Calculated properties

Compound  Symmetry  System  Functional  Surface energy per unit area [J/m2]
SrZn2AsSb  P3m1  (11-20) surface, 4.3 Å film  PBEsol  0.51
monoclinic ScInS₃  Cm, monoclinic  (010) facet, thickness t = 5.7 Å  PET-OMat-S (machine-learned potential)  0.42
zinc-blende GaSb  F-43m  (110) surface, 6.4 Å film  SevenNet-0+D3(BJ) (machine-learned potential)  0.58
rhombohedral Ca₂PI  R-3m, rhombohedral  (11-20) facet, thickness t = 12.9 Å  r²SCAN  0.78